DFT results

AlB2N3 (P3m1), (11-20) surface, film thickness 5.5 Å / PBEsol / average nearest-neighbor distance: 1.502 angstrom / film thickness t from the outermost nuclear positions: 4.862 angstrom / shortest nearest-neighbor distance: 1.422 angstrom
Sn2VTaS8, atomically thin sheet / PBEsol / average nearest-neighbor distance: 2.435 angstrom / height difference Δz between the highest and lowest atoms: 2.962 angstrom / unit-cell edge length a: 6.934 angstrom / length of lattice vector b: 12.62 angstrom / average distance from V to its 6 nearest neighbors: 2.402 angstrom / average distance from Ta to its 6 nearest neighbors: 2.457 angstrom
SnCdPt2 (P-6m2), (11-20) surface, film thickness 6.2 Å / PBE / average nearest-neighbor distance: 2.711 angstrom / film thickness t from the outermost nuclear positions: 4.113 angstrom / shortest nearest-neighbor distance: 2.685 angstrom
WTa2Si6 (C222), (001) surface, film thickness 19.6 Å / PBEsol / average nearest-neighbor distance: 2.547 angstrom / film thickness t from the outermost nuclear positions: 17.51 angstrom / shortest nearest-neighbor distance: 2.511 angstrom
ordered Rb0.5K0.5Cl (P4/mmm), (110) surface, film thickness 9.8 Å / PBE / average nearest-neighbor distance: 3.218 angstrom / film thickness t from the outermost nuclear positions: 6.673 angstrom / shortest nearest-neighbor distance: 3.144 angstrom
anti-CdI2-type disilver monofluoride, (10-10) surface, film thickness 10.2 Å / PBEsol / average nearest-neighbor distance: 2.365 angstrom / film thickness t from the outermost nuclear positions: 8.981 angstrom / shortest nearest-neighbor distance: 2.323 angstrom
titanium (Ti), (111) thin film, about 14 Å thick, with tantalum in place of the outermost titanium / PBE / average nearest-neighbor distance: 2.888 angstrom / height difference Δz between the highest and lowest atoms: 11.88 angstrom / nearest-neighbour separation between a substitutional atom and the host film: 2.915 angstrom
ordered Ga0.8Al0.2P (Imm2), (100) surface, film thickness 7.8 Å / PBE / average nearest-neighbor distance: 2.354 angstrom / film thickness t from the outermost nuclear positions: 6.280 angstrom / shortest nearest-neighbor distance: 2.340 angstrom
Sn4HfS10 (C2/m), atomically thin sheet, 2L / PBE+D3(BJ) (remark: doubtful: the k-mesh, or the interpolation on it, may be too coarse) / average nearest-neighbor distance: 2.566 angstrom / height difference Δz between the highest and lowest atoms: 8.790 angstrom / average interlayer spacing: 5.773 angstrom
CsCaBr3 (P63/mmc), (10-10) surface, 20.0 Å film / r²SCAN / average nearest-neighbor distance: 3.065 angstrom / film thickness t from the outermost nuclear positions: 18.17 angstrom / shortest nearest-neighbor distance: 2.868 angstrom
ZnNiAs2Te2 (Pmn21), (110) surface, film thickness 8.2 Å / PBEsol / average nearest-neighbor distance: 2.448 angstrom / film thickness t from the outermost nuclear positions: 6.785 angstrom / shortest nearest-neighbor distance: 2.333 angstrom
InMg5 (P-62m), (10-10) surface, film thickness 9.6 Å / PBE / average nearest-neighbor distance: 3.121 angstrom / film thickness t from the outermost nuclear positions: 7.918 angstrom / shortest nearest-neighbor distance: 3.100 angstrom